Simulation summary

Task: estimate the r2SCAN result for Mg4RhZn (I4/mcm).
Answer: plasma frequency 6.07 eV, rms Fermi velocity 7.98 ×10⁵ m/s, resistivity times mean free path 11.2 ×10⁻¹⁶ Ω m², lowest plasma frequency 5.43 eV, highest plasma frequency 6.36 eV and resistivity times mean free path along best axis 10.6 ×10⁻¹⁶ Ω m²

Q: What does r2SCAN+U+rVV10 shifted to the HSE06 gap give for InVCl4 (C2/c)?
A: The computed onset above band gap is 0.03 eV, the onset of direct absorption at 10 per μm is 1.75 eV, the direct absorption at 589 nm is 5.4 per μm and the efficiency of an ideal solar cell 0.5 μm thick by direct absorption is 28.3 %.